Simulation summary

Within GGA-PBE, Mn2NiAl (space group Pmma) is found to have a net moment of 0.00 μB per atom.
Within HSEsol, CuPt-ordered InGaP2 (space group R3m) is found to have a net moment of 0.00 μB per atom.
CsAu3O2 (space group Cmcm) was studied in r2SCAN+rVV10, where its net moment equals 0.00 μB per atom.
AIS (space group R-3m) was studied in GGA-PBE, where its net moment equals 0.00 μB per atom.
Within r²SCAN, NaYSnS4 (space group P4122) is found to have a net moment of 0.00 μB per atom.
Within r²SCAN, Hf5CoIn2 (space group I4/mcm) is found to have a net moment of 0.05 μB per atom.
Within r2SCAN+rVV10, Na2Sr2AsCl3 (space group R-3m) is found to have a net moment of 0.00 μB per atom.
zinc-blende ZnSe (space group F-43m) was studied in HSEsol, where its net moment equals 0.00 μB per atom.
TiOsPt2 (space group P4/mmm) was studied in r²SCAN, where its net moment equals 0.00 μB per atom.
Within r²SCAN, Cs2KAgF6 (space group Fm-3m) is found to have a net moment of 0.00 μB per atom.
Within r2SCAN+rVV10, LuCuAs2 (space group P4/nmm) is found to have a net moment of 0.00 μB per atom.
Within r²SCAN, NaAl2F7 (space group Cmcm) is found to have a net moment of 0.00 μB per atom.
Within r2SCAN+U+rVV10, MnPd2Cl6 (space group P-31m) is found to have a net moment of 0.00 μB per atom.
sodium triborate (space group C2221) was studied in r2SCAN+rVV10, where its net moment equals 0.00 μB per atom.
Within r²SCAN, Li4OsNbO7 (space group P1) is found to have a net moment of 0.00 μB per atom.
Within r²SCAN, K3Cr4F12 (space group Im-3m) is found to have a net moment of 0.79 μB per atom.